DFT results

Sn-substituted Pbca HfO2 (antipolar orthorhombic), Sn/(all cations) = 6.25%, film constrained in plane to the (111) net of the polar phase, biaxially strained by 0%, own lowest-energy orientation, alloy modeled by one Hf30Sn2O64 SQS | HSE06 on r2SCAN+rVV10 geometries (remark: not checked against measurements) | highest occupied level relative to that of the polar Pca2_1 film, aligned at the anions -0.11 eV | E_CBM − E_CBM(polar Pca21 film), aligned at the anions -0.07 eV
monoclinic (P21/c) Hf0.5Zr0.5O2 with Sr on 3.12% of the cation sites and compensating vacancies on 1.56% of the O sites, clamped to the polar phase's (111) plane at -1% biaxial strain, in its own lowest orientation, one quasi-random Zr16Hf15SrO63 cell | HSE06 on r2SCAN+rVV10 geometries (remark: not checked against measurements; the monoclinic phase is strongly distorted) | highest occupied level relative to that of the polar Pca2_1 film, aligned at the anions -0.02 eV | E_CBM − E_CBM(polar Pca21 film), aligned at the anions 0.22 eV
antipolar Pbca phase of HfO2 with Gd substituted on 6.25% of the cation sites and 1.56% of the O sites vacant for charge compensation, film constrained in plane to the (111) net of the polar phase, biaxially strained by -2%, own lowest-energy orientation, alloy modeled by one Hf30Gd2O63 SQS | HSE06 on r2SCAN+rVV10 geometries (remark: not checked against measurements; 4f levels left out) | highest occupied level relative to that of the polar Pca2_1 film, aligned at the anions -0.15 eV | E_CBM − E_CBM(polar Pca21 film), aligned at the anions 0.58 eV
titanium-doped tetragonal-phase ZrO2 (P42/nmc), doping level 12.5% of cation sites, film constrained in plane to the (111) net of the polar phase, biaxially strained by -2%, own lowest-energy orientation, alloy modeled by one Zr28Ti4O64 SQS | HSE06 on r2SCAN+rVV10 geometries (remark: not checked against measurements; the tetragonal cell is distorted, and is tetragonal only on average) | highest occupied level relative to that of the polar Pca2_1 film, aligned at the anions -0.14 eV | E_CBM − E_CBM(polar Pca21 film), aligned at the anions -0.03 eV
tetragonal (P42/nmc) ZrO2 with Ga on 6.25% of the cation sites and compensating vacancies on 1.56% of the O sites, clamped to the polar phase's (111) plane at 0% biaxial strain, in its own lowest orientation, one quasi-random Zr30Ga2O63 cell | HSE06 on r2SCAN+rVV10 geometries (remark: not checked against measurements) | highest occupied level relative to that of the polar Pca2_1 film, aligned at the anions -0.16 eV | E_CBM − E_CBM(polar Pca21 film), aligned at the anions 0.21 eV
tetragonal (P42/nmc) ZrO2 with Ce on 12.5% of the cation sites, clamped to the polar phase's (001) plane at -2% biaxial strain, in its own lowest orientation, one quasi-random Zr28Ce4O64 cell | HSE06 on r2SCAN+rVV10 geometries (remark: not checked against measurements) | highest occupied level relative to that of the polar Pca2_1 film, aligned at the anions -0.19 eV | E_CBM − E_CBM(polar Pca21 film), aligned at the anions -0.08 eV
tetragonal (P42/nmc) Hf0.5Zr0.5O2 with Sn on 6.25% of the cation sites, clamped to the polar phase's (111) plane at -2% biaxial strain, in its own lowest orientation, one quasi-random Hf15Zr15Sn2O64 cell | HSE06 on r2SCAN+rVV10 geometries (remark: not checked against measurements; the tetragonal cell is distorted, and is tetragonal only on average) | highest occupied level relative to that of the polar Pca2_1 film, aligned at the anions -0.11 eV | E_CBM − E_CBM(polar Pca21 film), aligned at the anions -0.06 eV
nonpolar orthorhombic Pbcn polymorph of Hf0.5Zr0.5O2 at an Ti cation fraction of 12.5%, film constrained in plane to the (111) net of the polar phase, biaxially strained by +2%, own lowest-energy orientation, alloy modeled by one Hf14Zr14Ti4O64 SQS | HSE06 on r2SCAN+rVV10 geometries (remark: not checked against measurements) | highest occupied level relative to that of the polar Pca2_1 film, aligned at the anions -0.19 eV | E_CBM − E_CBM(polar Pca21 film), aligned at the anions 0.17 eV
monoclinic (P21/c) Hf0.5Zr0.5O2 with Al on 6.25% of the cation sites and Ta on 6.25% of the cation sites, clamped to the polar phase's (001) plane at -2% biaxial strain, in its own lowest orientation, one quasi-random Hf14Zr14Al2Ta2O64 cell | HSE06 on r2SCAN+rVV10 geometries (remark: not checked against measurements) | highest occupied level relative to that of the polar Pca2_1 film, aligned at the anions -0.06 eV | E_CBM − E_CBM(polar Pca21 film), aligned at the anions -0.20 eV
P21/c Hf0.5Zr0.5O2 with 12.5% of the cations replaced by Al, charge-balanced by O vacancies at 3.12% site concentration, film constrained in plane to the (111) net of the polar phase, biaxially strained by 0%, own lowest-energy orientation, alloy modeled by one Hf14Zr14Al4O62 SQS | HSE06 on r2SCAN+rVV10 geometries (remark: not checked against measurements; the polar phase is strongly distorted; a more distorted form of the stress-free polar phase is lower; the monoclinic phase is strongly distorted) | highest occupied level relative to that of the polar Pca2_1 film, aligned at the anions 0.11 eV | E_CBM − E_CBM(polar Pca21 film), aligned at the anions 0.36 eV
defective monoclinic HfO2 (P21/c) containing non-charge-compensated O vacancies, 3.12% of O sites, in-plane lattice fixed to that of the (001)-oriented polar phase under -2% biaxial strain, own lowest-energy orientation, Hf32O62 supercell | HSE06 on r2SCAN+rVV10 geometries (remark: not checked against measurements) | highest occupied level relative to that of the polar Pca2_1 film, aligned at the anions 0.45 eV | E_CBM − E_CBM(polar Pca21 film), aligned at the anions 0.16 eV
antipolar orthorhombic Pbca Hf0.5Zr0.5O2, film constrained in plane to the (101) net of the polar phase, biaxially strained by +2%, own lowest-energy orientation, alloy modeled by one Hf16Zr16O64 SQS | HSE06 on r2SCAN+rVV10 geometries (remark: not checked against measurements) | highest occupied level relative to that of the polar Pca2_1 film, aligned at the anions -0.12 eV | E_CBM − E_CBM(polar Pca21 film), aligned at the anions -0.24 eV